Computed values

- Fe ad-cluster of 4 atoms on Mo(110), lowest-energy structure found, unreacted with the surface: RPBE (remark: the same calculation in r2SCAN+rVV10 missed its lab check) binding energy per atom relative to isolated adatoms (positive = bound) 0.26 eV, dissociation energy for loss of one atom as an isolated adatom 0.46 eV, energy per atom relative to the bulk metal 0.24 eV, binding energy per atom relative to free atoms (positive = bound) 4.03 eV, E_frag (2 + 2 atoms, fragments adsorbed) 0.55 eV
- α-cristobalite SiO2(101) slab bearing 4.9 single silanols (≡Si-OH) per square nanometer of surface, band of the Si-O stretch of O bonded to Si and Ta (mixed with the Ta-O stretch of O bonded to Si and Ta; one mode per cell) at the reacting site after the step Ta-O-H* + HfCl4 → Ta-O-HfCl3* + HCl (earlier: TaCl5 binds at O-H and loses Cl as HCl, then H2O replaces the grafted group's Cl with OH, releasing HCl (four times)), in-plane cell area of 1.6 nm²: PBEsol (remark: the product may have lower forms) mean length of the bonds involved in the stretch 1.626 Å
- zinc-blende gallium phosphide [F-43m], Hf substitutional on Ga (Hf_Ga), charge -1, spin 1, about C3v symmetry, nucleus: Ga with 4 P at 2.34 to 2.37 Å, 3.88 Å from the atom with the most spin, mean of 3 alike: PBEsol on HSE06 geometries (remark: the isotropic part lacks core polarization) isotropic hyperfine parameter a(⁶⁹Ga) 105 MHz, Ga-69 dipolar hyperfine constant A_dip (A∥ = A_iso + 2A_dip) 1.43 MHz
- baddeleyite-type hafnium oxide, pair made of a La substitutional on Hf and a C substitutional on O (La_Hf–C_O), O site with Hf coordination number 4 and average bond distance 2.20 Å, supercell moment 1 μB for charge -2, 0 μB for charge -3, metastable atomic arrangement for charge -3: r2SCAN (remark: the pair isn't bound at some charges; such energies were too low in their lab check) E_em^vert (e⁻ capture, initial q = -2) 0.50 eV, vertical excitation energy from the defect level to the CBM, initial charge state -3 2.28 eV